DFT results

- In3GaAl2N6 (P3m1), P3m1 order with 12% unlike pairs: PBE+D3 (remark: doubtful: it includes the strain energy of another functional's geometry) energy of formation -0.60 eV per atom